Simulation summary

With LDA, we obtain for PbSnZn₄Te₈ in No. 38 (remark: doubtful: it includes the strain energy of another functional's geometry) an energy of mixing from Zn2PbTe4 and Zn2SnTe4 in the I-42m structure of 3.566 meV/atom.